Simulation summary

Calculations on gaseous TeCl(NHMe) (name: chloro(methylamido)tellurium) with binary-encounter-Bethe (BEB) theory on Hartree-Fock orbitals with an ωB97M-V threshold (remark: not checked against measurements) yield a maximum total ionisation cross section by electron impact of 13.0 Å² and an electron energy at which the ionization cross section peaks of 66 eV.
Calculations on a 5-atom W cluster on the β-Si3N4(10-10) surface terminated by 4.5 NH2 and 4.5 NH per nm² (lowest form found, unreacted with the surface) with PBEsol (remark: the same calculation in r2SCAN+rVV10 missed its lab check; rests on an intact structure that is metastable against reacting with the surface) yield a formation energy per atom relative to the bulk metal of 3.40 eV, a binding energy per atom relative to free atoms (positive = bound) of 5.75 eV and a fragmentation energy, N → 3 + 2 atoms, both fragments adsorbed of 6.73 eV.